Computed values

[harmonic transition-state theory on RPBE//rev-vdW-DF2] the reaction CO2* → CO* + O* on Si-terminated HfSi(210) (axes b < c < a): lg(k_fwd/s⁻¹) at 200 °C = 2.3, lg(k_fwd/s⁻¹) at 300 °C = 4.3, lg(k_fwd/s⁻¹) at 400 °C = 5.7, log10(k_rev/s⁻¹) at 300 °C, per site at unit coverages = -3.5, log10 of the probability of reaction per surface impingement from the gas at 300 °C = -7.2
[hybrid DFT (HSE06)] rutile (TiO2), titanium-site vanadium, charge -1, spin 1, about D2h symmetry, nucleus: Ti with 6 O at 1.92 to 2.02 Å, 3.54 Å from the atom with the most spin, mean of 4 alike (remark: hardly checked against measurements for such a metal): smallest-magnitude principal value of the ⁴⁷Ti hyperfine tensor = -0.43 MHz, principal titanium-47 hyperfine parameter of intermediate magnitude = -0.60 MHz, principal value of A(⁴⁷Ti) with the largest magnitude = -1.08 MHz, a_iso^core(⁴⁷Ti) = 0.37 MHz
[DFT (r2SCAN)] interstitial Na in amorphous Ta39Al14N47, geometry-optimized from the largest cavities, site average (remark: a learned potential made the glass): electrons lost by Na at the lowest-barrier hop's transition state (Bader analysis) = 0.82 e, V_Bader(Na) at the lowest-barrier saddle point = 6.7 Å^3, local magnetic moment of Na at the transition state of the lowest-barrier jump = 0 μ_B, distance from Na to its nearest atom at the easiest hop's saddle = 2.23 Å
[hybrid DFT (HSE06)] vacant O site in amorphous Ga–Sn–Zn oxide (Ga:Sn:Zn = 1:2:4), O site surrounded by 1 × Ga, 1 × Sn and 2 × Zn, average of 4 such sites (remark: a learned potential made the glass; not checked against measurements): lowest single-hop vacancy migration barrier, charge +2 = 0.79 eV
[DFT (r2SCAN)] rutile GeO2 in P42/mnm, Mo migration by the interstitial mechanism, path: the lowest for long-range travel along one line, charge +2 (remark: not checked against measurements): migration barrier Em = 1.88 eV
[ωB97M-V/SMD//B3LYP-D4] Si–N bond cleavage by F⁻ in the silicon nitride cluster model SiF3-N(SiH3)2 in aqueous solution, 1 M etchant, no further explicit water, associative path (remark: this method missed its lab check; with so few waters the separated reactants lie too high, so the etchant seems too reactive): ΔE_elec of the reactant complex vs. separated reactants = -3.9 kJ mol⁻¹, relative electronic energy of TS1 (Si–F bond forming, separated reactants = 0) = -5.1 kJ mol⁻¹, electronic energy of the adduct intermediate relative to the separated reactants = -154.0 kJ mol⁻¹, electronic energy change from the isolated reactants to the product complex = 26.9 kJ mol⁻¹
[r²SCAN on r²SCAN+rVV10 geometries] clean (111) surface of Cu2O, C atom (in C11H19O2; bonded to O and 2 C; one of 2 alike) of reacted 2,2,6,6-tetramethyl-3,5-heptanedione (enol) (split into C11H19O2 (on Cu) and H (on O)), coverage = 0.81/nm2 (remark: another termination may be more stable; the surface is metastable, as it has a lower form; includes a rearrangement of the slab; other products may be lower; less sure, as electrons probably drifted into a level that the hole pulls down): Bader charge of C with the core hole (hole charge included) = -0.36 e, change in adsorbate Bader electron population from the ground state to the core-hole state (overestimates electron transfer) = 0.34
[B2GP-PLYP-D3(BJ)//ωB97X-D3(BJ)] the gas-phase dissociation MgCp(iPr) → Mg(iPr) + Cp (remark: not checked against measurements): BDE at 0 K = 3.58 eV
[rev-vdW-DF2//r²SCAN+rVV10] initially clean Ru(10-10) after adsorption of 6.5 Cl atoms per nm², removal of one surface atom as Ru(g), 0.92 nm² surface cell (remark: not checked against measurements; an upper bound; its electronic state is in doubt; r2SCAN+rVV10's magnetism here may be an artefact): minimum removal energy over the sites sampled, any ligands coming from the surface = 8.03 eV
[ωB97X-D3(BJ)] activated complex in the gas-phase protolytic reaction between VOCl3 and CH3OH that yields VO(CH3O)Cl2 and HCl, on the S = 0 spin surface: r_H–Cl (forming bond) = 1.43 Å, BO_Mayer(H–Cl) of the forming bond = 0.66
[PBEsol ΔSCF on r²SCAN+rVV10 geometries] α-cristobalite SiO2(101) with 4.9 Q³ silanols/nm², Si atom (in C6H18SbSi2Zn; bonded to 3 C and Sb; one of 2 alike) of the adsorbed product of the step O-ZnCl* + Sb(SiMe3)3 → O-Zn(Sb(SiMe3)2)* + SiMe3Cl (earlier: ZnCl2 binds at O-H and loses Cl as HCl), coverage = 0.61/nm2 (remark: not checked against measurements; the product may have lower forms; less sure, as electrons probably drifted into a level that the hole pulls down): core-level Si 2p3/2 binding-energy shift (relative to Si bonded to 3 C and Sb in gaseous Sb(SiMe3)3) = 0.12 eV
[rev-vdW-DF2//r²SCAN+rVV10] initially clean Ag(111) after adsorption of 10.4 N atoms per nm², reaction N(g) → N(surface), 0.86 nm² surface cell (remark: r2SCAN+rVV10 missed its lab check; a rebuilt layer, which a real surface needn't reach): mean energy change of the reaction on going from zero to this coverage = -2.62 eV
[HISS] nitrogen on the oxygen site near the interface of a-HfO2 on a-In3GaZn2O8, 0.5 Å from interface 1 on the amorphous In3GaZn2O8 side (remark: one site in one model; a metastable level in HSE06; includes a wider rearrangement of the stack; the same calculation in HSE06 missed its lab check): thermodynamic transition level ε(+3/+2) relative to the valence band maximum of amorphous In3GaZn2O8 = 1.94 eV, thermodynamic transition level ε(+2/+1) relative to the valence band maximum of amorphous In3GaZn2O8 = 2.08 eV
[hybrid DFT (HSE06)] Ge monovacancy in the vicinity of the Si0.5Ge0.5(001)/SiO2 interface with Si0.5Ge0.5 epitaxially strained to Si, 6.2 Å from interface 2 on the Si0.5Ge0.5 side, at a site with 2 Ge and 2 Si nearest neighbours (remark: one site in one model; one charge is only metastable; a nearby site is lower; a lower state of another sort isn't counted; not converged with the cell's size; this method missed its lab check; includes rebonding): optical (vertical) defect level for charge -2 → -3, referenced to the valence band edge of Si0.5Ge0.5 = 1.39 eV, Franck-Condon shift in the final state of the -2 → -3 charge transition = 0.13 eV, optical (vertical) defect level for charge -3 → -2, referenced to the valence band edge of Si0.5Ge0.5 = 0.97 eV, Franck-Condon shift in the final state of the -3 → -2 charge transition = 0.28 eV, mass-weighted displacement ΔQ between charge states -2 and -3 = 8.1 amu^½ Å
[rev-vdW-DF2] step in which adsorbed CHCHCCHO and adsorbed O react to give adsorbed CHCHCCO and adsorbed OH on Ir(100) (remark: not checked against measurements): energy of reaction with all species adsorbed separately = 0.04 eV
[LAK on r²SCAN geometries] amorphous InGaZnO4 quenched at 270 K/ps, O atom (bonded to 1 In, 1 Ga and 1 Zn; 3.08 Å from the defect) at interstitial H (charge +1; as a hydroxyl; nearest metals Zn at 2.3 Å, Zn at 2.5 Å, Ga at 2.7 Å, Ga at 3.0 Å and In at 3.0 Å) (remark: such values missed their lab check; a learned potential made the glass): ¹⁷O QCC (C_Q) = 3.97 MHz
[DFT (r2SCAN)] wurtzite GaN in P63mc, Fe on Ga's site next to interstitial Li, charge 0, Cs symmetry, local vibrational mode: the highest of 6: fraction of the mode's kinetic energy localized on the defect's Li atom = 0.43, fraction of the mode's kinetic energy on an N atom 1.88 Å from the defect's Li (larger fraction of 2 such atoms) = 0.23, mode kinetic energy fraction on N at 1.88 Å from the defect Li atom (lower value of 2 such neighbors) = 0.22, inclination to the c axis of the motion of the lithium atom in the defect = 90 deg
[r²SCAN ΔSCF on r²SCAN+rVV10 geometries] bare θ-TaN(0001), ending in Ta, surface Ta atom (bonded to 3 N, and to O of the adsorbate; level with the adsorbate-free surface's top heavy atom; one of 3 alike) beside reacted iPrOH (split into C3H7O (on Ta) and H (on Ta)), coverage = 1.12/nm2 (remark: its lab check passed, but had no case like this; the surface is metastable, as it has a lower form; its calibration, in a metal, may not carry over; other products may be lower): binding energy of the Ta 4f7/2 photoemission line (zero at the Fermi level, calibrated using one measured line) = 22.89 eV
[PBEsol on HSE06 geometries] monoclinic ZrO2 in P21/c, Mg on Zr's site next to Ta on Zr's site, charge -2, spin 1/2, about C1 symmetry, nucleus: O with 1 Zr at 1.98 Å, 1 Ta at 2.00 Å and 1 Mg at 2.16 Å, 2.0 Å from the atom with the most spin: ¹⁷O Fermi contact term = 4.73 MHz, ¹⁷O anisotropic hfi parameter (A∥ − a)/2 = -1.72 MHz, ¹⁷O quadrupolar coupling constant CQ = -1.38 MHz, site spin magnetisation (Voronoi-cell integration) = 0.030 electrons
[PBE0-D3(BJ)//ωB97X-D3(BJ)] gas-phase dissociative ionization e⁻ + PtMe3(NH2) → PtMe3 + NH2⁺ + 2 e⁻ (remark: not checked against measurements): 0 K thermochemical threshold energy = 13.58 eV
[B3LYP-D4/C-PCM] OH⁻-driven scission of the Hf–O bond of Hf(OH)3–OZr(OH)3, a cluster model of doped or mixed HfO2, in aqueous solution, 3 additional explicit water molecules, 1 M etchant, hydrolysis (remark: this method missed its lab check; the metal has fewer neighbors than in many solids, so may react far more easily than its film; the metal may hold too few waters; ωB97M-V's barriers on metals are below measured ones; forms with a further bridge, which can be much lower, were left out): Gibbs energy change at 25 °C on going from the structure at the foot of the ωB97M-V barrier to the one at its top = 51.8 kJ mol⁻¹
[harmonic transition-state theory on RPBE//rev-vdW-DF2] fragmentation of surface-bound SiCl3N(CH3)2 into N(CH3)2 and SiCl3 adsorbates on ZrSi2(021) (Si as the terminating layer, unit cell edges c < a < b) (remark: a lower path, on which other bonds change too, may exist; only an estimate, as no saddle converged; the reactant is unbound in this method, so this means little): lg(k_fwd/s⁻¹) at 200 °C = -6.7, lg(k_fwd/s⁻¹) at 300 °C = -3.4, lg(k_fwd/s⁻¹) at 400 °C = -1.0
[HSE06 on r²SCAN geometries] a-InGaZnO (In:Ga:Zn = 1:4:1), O atom (bonded to 1 In and 2 Ga; 3.32 Å from the defect) at interstitial H (charge +1; as a hydroxyl; nearest metals Ga at 2.4 Å, Zn at 2.5 Å, Ga at 3.1 Å, Ga at 3.2 Å and Ga at 3.3 Å) (remark: such values missed their lab check; a learned potential made the glass; includes a lasting rearrangement of the glass): ¹⁷O QCC (C_Q) = 5.18 MHz
[RPBE on r²SCAN geometries] Al3Ni2 in No. 164, nickel-site magnesium (MgNi) (remark: not checked against measurements): solution energy of Mg relative to bulk Mg and bulk Ni = 2.51 eV